Sc4InN5 in I4/m by PET-OMAD-S (machine-learned potential) => polycrystalline shear modulus in the Voigt-Reuss-Hill approximation 134.6 GPa, polycrystalline Young's modulus (Hill) 328.9 GPa, elastic stiffness coefficient c11 366.4 GPa, elastic stiffness coefficient c12 111.9 GPa, elastic stiffness coefficient c13 113.4 GPa, elastic stiffness coefficient c33 362.4 GPa
Ta2CSe in Imm2, (010) surface, 4.8 Å thick film by PET-OMat-S (machine-learned potential) => surface formation energy 1.81 J/m2
In3AlGa2Zn3O12 in Cm by DFT-r2SCAN (remark: doubtful: it includes the strain energy of another functional's geometry) => ΔHf -1.99 eV atom⁻¹
BiSbTe3, I_Te (next to 2 Bi and 1 Sb) in a sheet, 1/12 substitution by PET-OMat-S (machine-learned potential) => energy of substitution -0.14 eV
Al2PAs in Cm, (010) surface, 11.9 Å thick film by DFT-PBEsol (remark: doubtful: it includes the strain energy of another functional's geometry) => surface formation energy 0.89 J/m2
V2RuCoGe2 in Pmn21, (100) surface, 9.4 Å thick film by DFT (LDA) => electronic DOS in a window of about ±0.2 eV centered on the Fermi energy 1.047 states/eV per atom
Co in Fm-3m, (111) surface, 12.2 Å thick film by DFT-r2SCAN => work function Φ 5.08 eV; vs expt.: Co (fcc, Fm-3m): work function 5 eV
HgIn2 in I4/mmm, (100) surface, 6.8 Å thick film by DFT-PBEsol => average distance from each atom to its closest neighbor 3.044 Å, slab thickness d between the centres of the outermost atoms 5.537 Å, minimum interatomic distance 2.958 Å